MgAg₂SiSe₄ (space group I4̄) | DFT (LDA) | formation energy from the elements -0.48 eV atom⁻¹
WTlOIBr₃ (space group Cm) | optB86b-vdW (remark: doubtful: it includes the strain energy of another functional's geometry) | formation energy from the elements -1.12 eV atom⁻¹
Ti₆Zn₂Al₃In (space group I4mm) | SevenNet-l3i5 (machine-learned potential) | formation energy from the elements -0.36 eV atom⁻¹
ZrAuAl (space group P6₃/mmc) | LAK (remark: doubtful: it includes the strain energy of another functional's geometry) | formation energy from the elements -0.58 eV atom⁻¹